{"formula": "nitronium nitrate (nitrogen pentoxide)", "sg": "P6₃/mmc, no. 194", "case": "at a pressure of 0.5 GPa", "xc": "G0W0+BSE", "energy of the lowest bright exciton [eV]": 4.635, "refractive index at 589 nm with excitons": 1.581}
{"formula": "CB₄Cl₆O", "sg": "R3m, no. 160", "case": "at a pressure of 4 GPa", "xc": "HSE06+BSE", "remark": "doubtful: the result may have an error that comes from the set-up or the analysis", "energy of the lowest bright exciton [eV]": 3.677}